{"formula": "tetragonal calcium manganese iridium phosphide Ca2MnIr4P3", "sg": "#115", "xc": "PET-OMat-S (machine-learned potential)", "remark": "not the ground state", "C44 [GPa]": 67.77, "VRH Poisson's ratio": 0.309}
{"formula": "AgBS2", "case": "(100) film, thickness t ≈ 13 Å (ordered-cell indices), Te substitution at the outermost S sites", "xc": "r²SCAN", "E_vac − E_CBM [eV]": 4.06}
{"formula": "orthorhombic Hg3SSeTe", "sg": "#44", "case": "neutral Hg vacancy (V_{Hg}) (next to 2 Se and 2 Te), relative to the pure elements, supercell of 30 atoms", "xc": "r²SCAN", "E_form [eV]": 1.29}
{"formula": "Fe2Pt2Ni3", "sg": "I4/mmm", "case": "(001) surface, 12.4 Å film", "xc": "BEEF-vdW", "density of states within about 0.2 eV of the Fermi energy [states/eV per atom]": 1.189, "spin polarisation in the vicinity of the Fermi level [%]": -67.96, "maximum site-projected spin moment [Bohr magnetons]": 2.948}
{"formula": "orthorhombic ordered LaPtSi1.5Ge0.5", "sg": "#38", "xc": "r²SCAN", "density of states within about 0.4 eV of the Fermi energy [states/eV per atom]": 0.333, "shear modulus (VRH average) [GPa]": 60.71, "modulus of elasticity (Hill average) [GPa]": 155.7, "mixing enthalpy with respect to Cmcm LaPtGe2 and Cmcm LaPtSi2 [meV atom⁻¹]": -23.62, "VRH Poisson's ratio": 0.282, "longitudinal sound speed in the polycrystalline material [km s⁻¹]": 4.838}
{"formula": "rhombohedral lanthanum niobium oxide La6NbO12", "sg": "#148", "xc": "PBEsol", "remark": "without LO-TO splitting", "highest optical phonon frequency at Γ [cm^-1]": 665}
{"formula": "tetragonal Ba8La intermetallic", "sg": "#139", "xc": "MACE-MPA-0 (machine-learned potential)", "bulk modulus B [GPa]": 12}
{"formula": "orthorhombic Mg2InY3Zn3 intermetallic", "sg": "#38", "xc": "OFR2", "remark": "doubtful: it includes the strain energy of another functional's geometry", "heat of formation [eV atom⁻¹]": -0.40}
{"formula": "orthorhombic Fe3RuAl12 intermetallic", "sg": "#38", "xc": "SevenNet-0 (machine-learned potential)", "highest zone-center phonon frequency of the computed cell [cm^-1]": 340.1, "mixing enthalpy with respect to P42/mnm FeAl3 and P42/mnm RuAl3 [meV atom⁻¹]": -15.79}
{"formula": "BaMgAuGa2", "sg": "Imm2", "case": "(100) surface, 8.9 Å film", "xc": "LDA", "density of states within about 0.2 eV of the Fermi energy [states/eV per atom]": 0.723}
{"formula": "trigonal sodium barium tantalum oxide NaBa3Ta2O9", "sg": "#164", "xc": "HSE06", "density of states within about 0.4 eV of the Fermi energy [states/eV per atom]": 0.506}
{"formula": "cubic terbium dodecaboride", "sg": "#225", "xc": "LDA+U", "magnetic moment [μB/atom]": 0.47}
{"formula": "(101) tetragonal silver telluride Ag3Te2 surface", "sg": "#113", "case": "thickness t = 8.3 Å", "xc": "r²SCAN", "remark": "doubtful: this method may have relaxed the cell to another structure than the given one", "density of states within about 0.2 eV of the Fermi energy [states/eV per atom]": 0.573}
{"formula": "(001) orthorhombic AlSiP3 surface", "sg": "#62", "case": "thickness t = 9.1 Å", "xc": "r²SCAN", "VBM depth below vacuum [eV]": 5.36}
{"formula": "hexagonal tantalum niobium molybdenum sulfide TaNb2MoS8", "sg": "#187", "case": "neutral Nb interstitial (Nb_{i}), 48-atom host supercell", "xc": "r2SCAN+rVV10", "remark": "doubtful: the cell isn't fully relaxed", "density of states within about 0.4 eV of the Fermi energy [states/eV per atom]": 0.264, "spin polarisation in the vicinity of the Fermi level [%]": -17.04, "total magnetic moment per cell [Bohr magnetons]": 3.365, "maximum site-projected spin moment [Bohr magnetons]": 0.505}
{"formula": "Hf3AuN", "sg": "Pm-3m", "xc": "r2SCAN+D3(BJ)-ATM", "density of states within about 0.4 eV of the Fermi energy [states/eV per atom]": 0.508}
{"formula": "monoclinic Zn4Ca4As3PH4", "sg": "#8", "xc": "r²SCAN", "volume per atom [Å³ per atom]": 17.6}
{"formula": "Sc6Sn2O", "case": "(0001) film, about 10 Å thick (on the ordered crystal's own axes)", "xc": "HSE06", "work function Φ [eV]": 3.92}
{"formula": "Rh2NiAl", "sg": "Fm-3m", "case": "(110) surface, 4.2 Å film", "xc": "LDA", "remark": "doubtful: it includes the strain energy of another functional's geometry", "surface energy [J m-2]": 2.53}
{"formula": "(100) tetragonal lithium barium arsenide Li2BaAs2 surface", "sg": "#139", "case": "thickness t = 11.2 Å", "xc": "r²SCAN", "surface energy [J m-2]": 0.89}
{"formula": "trigonal Mg3Y3Ir2Zn intermetallic", "sg": "#157", "case": "Zr dopant on an Y site (Zr_{Y}), substituted fraction x = 1/9", "xc": "r²SCAN", "substitutional energy [eV]": 0.42}
{"formula": "tetragonal Ni2YLa2B2N3", "sg": "#139", "xc": "LDA", "density of states within about 0.4 eV of the Fermi energy [states/eV per atom]": 0.391}
{"formula": "hexagonal SrPtZn intermetallic", "sg": "#187", "case": "(11-20) slab, thickness t = 8.6 Å", "xc": "HSE06", "calculated E_g [eV]": 0.00}
{"formula": "Ba2HfTe4", "sg": "P21/m", "case": "neutral Ba vacancy (site 1 of 2), 28-atom cell", "xc": "r²SCAN", "average nearest-neighbor outward relaxation at the defect site [angstrom]": 0.018, "displacement d_max of the most displaced host atom [angstrom]": 0.268}
{"formula": "triclinic hafnium titanium oxide HfTi2O6", "sg": "#1", "case": "neutral Li in an interstitial position (Li_{i}), relative to the pure elements, supercell of 36 atoms", "xc": "LDA", "remark": "doubtful: it includes the strain energy of another functional's geometry", "E_form [eV]": -2.21}
{"formula": "monoclinic ordered In0.125Ga0.875P0.125Sb0.875", "sg": "#8", "case": "Sn dopant on a Ga site (Sn_{Ga}) (site 6 of 7), substituted fraction x = 1/14", "xc": "r²SCAN", "lattice parameter along the a axis [angstrom]": 28.32, "length of lattice vector b [angstrom]": 4.371, "c [angstrom]": 7.546, "mean dopant-site bond length (CN = 4) [angstrom]": 2.821, "volumetric strain based on volume per atom [%]": 2.458}
{"formula": "tetragonal Ca2Pd3 intermetallic", "sg": "#127", "xc": "PBEsol", "lowest zone-center optical phonon frequency (negative if imaginary) [cm^-1]": 41.69}
{"formula": "hexagonal Sc2ZrAl6 intermetallic", "sg": "#191", "case": "Ti dopant on a Zr site (Ti_{Zr}), substituted fraction x = 1/6", "xc": "HSE06", "density of states within about 0.4 eV of the Fermi energy [states/eV per atom]": 0.307}
{"formula": "trigonal barium lanthanum zinc silicide BaLaZn2Si2", "sg": "#164", "case": "Ga dopant on a Zn site (Ga_{Zn}), substituted fraction x = 1/8", "xc": "WC", "density of states within about 0.4 eV of the Fermi energy [states/eV per atom]": 0.502}
{"formula": "monoclinic ordered In1.5Ga1.5BAs4", "sg": "#6", "case": "Zn dopant on an In site (Zn_{In}) (site 1 of 3), substituted fraction x = 1/6", "xc": "LDA", "remark": "doubtful: it includes the strain energy of another functional's geometry", "substitutional energy [eV]": -0.04}
{"formula": "hexagonal HfAuZn4 intermetallic", "sg": "#191", "case": "(11-20) slab, thickness t = 8.6 Å", "xc": "HSE06", "density of states within about 0.2 eV of the Fermi energy [states/eV per atom]": 0.367}
{"formula": "Ba4Ag2Ga", "sg": "R-3m", "case": "neutral Ag vacancy, 28-atom cell, from the pure elements", "xc": "MACE-MPA-0 (machine-learned potential)", "E_form [eV]": 0.64}